First-principles data

RPBE ΔSCF on r2SCAN+rVV10 geometries gives a surface Mo atom (bonded to 2 O and 10 Mo, and to O and N of the adsorbate; 0.9 Å below the adsorbate-free surface's top heavy atom) beside intact adsorbed N2O on Mo(110)-(2×1) with 0.5 ML of O in threefold hollow sites (adsorbate coverage of 0.89 per nm²) (remark: at best metastable, as a reacted form is lower) a Mo 3d5/2 BE (vs. EF, one-point calibration to experiment) of 228.51 eV and a XPS chemical shift of Mo 3d5/2 from the substrate component of 0.62 eV.